Simulation summary

DFT-r2SCAN gives Y2AgZn16 in No. 160 a percentage of the positive CTE contribution offset by negative-Grüneisen modes at room temperature (r2SCAN) of 0.00 %, an orientationally averaged coefficient of linear thermal expansion α_L at room temperature from fully quasiharmonic r²SCAN calculations of 20.7 ppm/°C and a Young's modulus × (r2SCAN average linear CTE at room temperature)² of 46.3 J/(m³ K²).
DFT-r2SCAN gives ZrNi3Ge2 in No. 12 a percentage of the positive CTE contribution offset by negative-Grüneisen modes at room temperature (r2SCAN) of 1 % and an orientationally averaged coefficient of linear thermal expansion α_L at room temperature from fully quasiharmonic r²SCAN calculations of 11.0 ppm/°C.
DFT-r2SCAN gives UMoC2 in No. 62 a percentage of the positive CTE contribution offset by negative-Grüneisen modes at room temperature (r2SCAN) of 0.00 % and an orientationally averaged coefficient of linear thermal expansion α_L at room temperature from fully quasiharmonic r²SCAN calculations of 5.7 ppm/°C. In the lab, it shows a linear thermal expansion coefficient of 8.6 10⁻⁶/K (neutron diffraction).
DFT-r2SCAN predicts that ScMg2Al in Pmmm has a percentage of the positive CTE contribution offset by negative-Grüneisen modes at room temperature (r2SCAN) of 0.00 % and an orientationally averaged coefficient of linear thermal expansion α_L at room temperature from fully quasiharmonic r²SCAN calculations of 16.2 ppm/°C.
DFT-r2SCAN predicts that YB12 in Fm-3m has a percentage of the positive CTE contribution offset by negative-Grüneisen modes at room temperature (r2SCAN) of 2 %, an orientationally averaged coefficient of linear thermal expansion α_L at room temperature from fully quasiharmonic r²SCAN calculations of 3.9 ppm/°C and a thermal pressure slope ΔP_th/ΔT from 300 to 1000 K (r2SCAN) of 4.14 MPa/K. When it is measured, the linear thermal expansion coefficient is 6.6 10⁻⁶/K.
DFT-r2SCAN gives EuGaSn in No. 194 a percentage of the positive CTE contribution offset by negative-Grüneisen modes at room temperature (r2SCAN) of 0.00 %, an orientationally averaged coefficient of linear thermal expansion α_L at room temperature from fully quasiharmonic r²SCAN calculations of 15.4 ppm/°C and a Young's modulus × (r2SCAN average linear CTE at room temperature)² of 16.6 J/(m³ K²).